Simulation summary

TiMnCoPt (No. 47) was studied in DFT (r2SCAN), where its sizes of spin moments (with spin-orbit coupling, Ti) equals 0.69 μB, its sizes of spin moments (with spin-orbit coupling, Mn) equals 3.55 μB, its sizes of spin moments (with spin-orbit coupling, Co) equals 1.55 μB and its net spin moment (with spin-orbit coupling) equals 4.16 μB per formula unit.

Rb3Np3ZrSe8 (No. 166) was studied in r²SCAN+rVV10, where its sizes of spin moments (with spin-orbit coupling, Np) equals 3.55 μB and its net spin moment (with spin-orbit coupling) equals 11.61 μB per formula unit.

Within DFT (r2SCAN), MgTiAu4 (P4/mmm) is found to have a sizes of spin moments (with spin-orbit coupling, Ti) of 0.60 μB.

Within DFT (r2SCAN), PbRuF6 (No. 2) is found to have a sizes of spin moments (with spin-orbit coupling, Ru) of 1.17 μB and a net spin moment (with spin-orbit coupling) of 1.99 μB per formula unit.